{"compound": "CaPdCu(001) slab", "space_group": "No. 74", "method": "r2SCAN meta-GGA", "surface energy σ [J m-2]": 1.1}
{"compound": "ZnBeO2", "space_group": "I-42d", "method": "r2SCAN+rVV10", "total magnetic moment per atom [μB/atom]": 0.0}
{"compound": "Bi4InSe7(0001) slab", "space_group": "No. 164", "method": "r2SCAN+rVV10", "surface energy σ [J m-2]": 0.1}
{"compound": "Zr2FeNiSb2(01-15) slab", "space_group": "No. 160", "system": "nonmagnetic calculation", "method": "r2SCAN meta-GGA", "remark": "may be polar", "surface energy σ [J m-2]": 1.8}
{"compound": "WRu7", "space_group": "No. 225", "method": "r2SCAN meta-GGA", "rigidity modulus [GPa]": 170, "Young's modulus E [GPa]": 436}
{"compound": "Ho3AlC3", "space_group": "No. 156", "method": "r2SCAN+D4", "remark": "4f moments left out; the magnetic order is undecided", "largest local moment [Bohr magnetons]": 0.21, "magnetic polarization J [T]": 0.00, "magnitude of the spin polarization at the Fermi level [%]": 0.00, "FM stabilisation energy against the most favourable competing order [meV per magnetic atom]": -1}
{"compound": "CaCuZnGe2(103) slab", "space_group": "No. 119", "method": "r2SCAN meta-GGA", "r2SCAN Ead(H2O) [eV]": -0.74, "r2SCAN Ead(NH3) [eV]": -0.84, "r2SCAN adsorption energy difference (H2O minus NH3) [eV]": 0.097}
{"compound": "BaPt5Si12", "space_group": "No. 12", "method": "r2SCAN meta-GGA", "theoretical E_gap [eV]": 0.0}
{"compound": "Zr3CoSi3", "space_group": "C2/m", "method": "r2SCAN meta-GGA", "largest local moment [Bohr magnetons]": 0.92, "magnetic polarization J [T]": 0.00, "magnitude of the spin polarization at the Fermi level [%]": 0.00, "FM stabilisation energy against the most favourable competing order [meV per magnetic atom]": -13}
{"compound": "Cu2Au5In", "space_group": "No. 139", "system": "neutral point defect v_Cu, Cu-rich limit", "method": "r2SCAN meta-GGA", "ΔEf [eV]": 0.1}
{"compound": "Sc3Sb2S(10-12) slab", "space_group": "No. 164", "method": "r2SCAN meta-GGA", "work function φ [eV]": 3.7}
{"compound": "Cu2BeSnTe4", "space_group": "No. 82", "method": "r2SCAN+rVV10", "interband spacing to the next-higher band at the electron band edge [eV]": 2.08, "minimum VB1–VB2 splitting over states near the VBM [eV]": 0.00, "smallest principal effective mass of holes [m_e]": 0.41, "mh* along the heaviest direction [m_e]": 0.43, "depth of the highest opposite-spin valence state below the valence band maximum [eV]": 0.00, "separation ΔE between the top valence band and the next lower band at the hole band edge [eV]": 0.00}